The (105) surface of Mo2Tc (space group I4/mmm) was studied in r²SCAN+rVV10, where its work function Φ equals 4.39 eV.
Within r²SCAN+rVV10, the (0001) surface plane of As<sub>5</sub>Te<sub>4</sub> (space group P-3m1, no. 164) is found to have a work function Φ of 4.24 eV.
The (2-12) surface plane of Sc<sub>9</sub>Ti<sub>4</sub>N<sub>14</sub> (space group P-1, no. 2) was studied in r²SCAN, where its work function Φ equals 2.93 eV.
The (116) surface plane of BaAu<sub>2</sub>Ga<sub>2</sub> (space group I4/mmm, no. 139) was studied in r²SCAN+rVV10, where its work function Φ equals 3.29 eV.
The (109) surface of Zr5Cu4 (space group I4/mmm) was studied in r²SCAN, where its work function Φ equals 3.77 eV.
The (331) surface plane of LiCo<sub>2</sub>Si (space group Fm-3m, no. 225) (spin polarisation off) was studied in r²SCAN, where its work function Φ equals 3.78 eV.
Within r²SCAN+rVV10, the (001) surface plane of Ag<sub>3</sub>Au<sub>3</sub>Ge<sub>10</sub>P<sub>12</sub> (space group C2, no. 5) is found to have a work function Φ of 4.88 eV.
Within r²SCAN, the (312) surface plane of TaMo<sub>8</sub>Fe (space group P4/m, no. 83) is found to have a work function Φ of 4.00 eV.
The (0001) surface plane of WC-type hafnium monosulfide (space group P-6m2, no. 187) was studied in r²SCAN, where its work function Φ equals 5.02 eV.
The (211) surface plane of FeB-type zirconium monogermanide was studied in r²SCAN, where its work function Φ equals 3.78 eV.
The (111) surface of HfTaAl6 (space group P4/mmm) was studied in r²SCAN, where its work function Φ equals 4.20 eV.
The (11-20) surface plane of InBi<sub>2</sub> (space group P-3m1, no. 164) was studied in r²SCAN+rVV10, where its work function Φ equals 4.19 eV.
Within r²SCAN, the (10-14) surface plane of Nb<sub>3</sub>BN (space group R-3, no. 148) is found to have a work function Φ of 2.96 eV.
Within r²SCAN, the (210) surface of CuBe (space group P213) is found to have a work function Φ of 5.01 eV.
The (100) surface plane of Ti2Ni-type Hf<sub>2</sub>Ni (spin polarisation off) was studied in r²SCAN, where its work function Φ equals 3.70 eV.
Within r²SCAN, the (221) surface plane of CoPt<sub>3</sub> (space group Pm-3m, no. 221) is found to have a work function Φ of 5.08 eV.